According to DFT (PBEsol), Li4SnSiS6 (space group Cm) has a direction-averaged hole mass m_h (harmonic mean) of 1.100 m0. At the MS-PBEl level, monoclinic LaPt4CuGa2 (space group C2/m, No. 12) shows a density of states within about 0.2 eV of the Fermi energy of 0.419 states/eV per atom. According to HSE06 hybrid DFT, tetragonal Li2CuPS4 (space group I-42m, No. 121) has an electron band mass of 0.54 m0. At the r2SCAN meta-GGA level, orthorhombic B4AlP3As2 (space group Imm2, No. 44) shows a direction-averaged hole mass m_h (harmonic mean) of 0.298 m0, an isotropic shear modulus μ (Hill approximation) of 114.7 GPa, a VRH-averaged elastic modulus E of 268.5 GPa, a Voigt-Reuss-Hill Poisson ratio ν_VRH of 0.170 and a Vickers hardness (empirical model) of 17.32 GPa. At the optB88-vdW level, monoclinic Co3PtAl2 (space group Cm, No. 8) shows a density of states within about 0.2 eV of the Fermi energy of 0.990 states/eV per atom, an electron spin polarization in an energy window around E_F of -24.64 % and a largest single-site spin moment (m_max) of 0.890 μB. At the DFT (PBEsol) level, trigonal CoFe (space group P-3m1, No. 164) shows a formation energy of -0.01 eV/atom. At the rSCAN level, cubic TiMn4Al (space group F-43m, No. 216) (-3% (111) biaxial strain) shows a mean atomic volume of 11.6 Å3/atom. According to DFT (PBEsol), rhombohedral SrCa3MgIn3 (space group R-3m, No. 166) (R-3m-type order, 50% pairs of dissimilar atoms) has a density of states within about 0.4 eV of the Fermi energy of 0.537 states/eV per atom, a Γ-point frequency of the computational cell's topmost phonon branch of 195.7 cm⁻¹ and an energy relative to the R3m ordering with 50% unlike pairs of 5.313 meV atom⁻¹. According to EAM (force field), monoclinic Fe2Pd5Ni3 (space group C2/m, No. 12) has a bulk elastic modulus of 167 GPa. At the revTPSS level, BaVO3 (space group Pm-3m) shows a magnetic moment per atom of 0.18 μB/atom. At the PET-OMat-S (machine-learned potential) level, NiCo3Ge3Si (space group R3) shows a bulk elastic modulus of 163 GPa. According to TM, Zr2TlN (space group P63/mmc) (remark: doubtful: it includes the strain energy of another functional's geometry) has a formation energy of -1.11 eV/atom. According to optPBE-vdW, monoclinic Sr2Au2TiSe5 (space group C2/m, No. 12) (remark: doubtful: it includes the strain energy of another functional's geometry) has a formation energy of -1.10 eV/atom. According to MACE-MPA-0 (machine-learned potential), orthorhombic Ti5Al6 (space group Cmmm, No. 65) has a lowest q = 0 optical phonon frequency ν_opt (minus sign if imaginary) of 54.68 cm⁻¹. According to HSE06 hybrid DFT, tetragonal CrPd8 (space group I4/mmm, No. 139) (opposite spins on successive (110) layers) has a magnetic moment per atom of 0.00 μB/atom. According to GFN1-xTB (tight binding), monoclinic Nb6Mo (space group C2/m, No. 12) has a mean atomic volume of 18.5 Å3/atom. At the rVV10 level, monoclinic C18Cl12 (space group C2/c, No. 15) shows a mean atomic volume of 17.9 Å3/atom. According to DFT (PBEsol), cubic MgZrRhIn (space group F-43m, No. 216) has an elastic constant C44 of 85.55 GPa, a Voigt-Reuss-Hill Poisson ratio ν_VRH of 0.330, an aggregate compressional wave velocity V_P of 4.935 km s⁻¹, a shear sound speed (polycrystalline) of 2.485 km s⁻¹ and a Debye characteristic temperature from elastic data of 319.0 K. According to DFT (PBEsol), hexagonal ZrHfCrC (space group P-6m2, No. 187) has a magnetic moment per atom of 0.10 μB/atom. At the DFT (PBEsol) level, TiP-type HfAs (space group P63/mmc) shows a mean atomic volume of 19.4 Å3/atom. According to HSE06 hybrid DFT, Au5Zn3 (space group P4/mmm) (at 10 GPa) has a mean atomic volume of 15.3 Å3/atom. At the r2SCAN meta-GGA level, NbW2AlC2 (space group P63/mmc) (on the lattice of ZrW2AlC2) (remark: doubtful: the average over energy may be far from the value at the Fermi level itself, and can even change the other way) shows a density of states within about 0.4 eV of the Fermi energy of 0.525 states/eV per atom. At the revTPSS level, rhombohedral InGaMgO4 (space group R3m, No. 160) shows a mean atomic volume of 11.8 Å3/atom. At the HSE06 hybrid DFT level, orthorhombic Pd3Co2 (space group Cmmm, No. 65) (120° spin spiral) (remark: doubtful) shows an energy referenced to the solution from a parallel initial spin alignment of 167.1 meV per Co atom.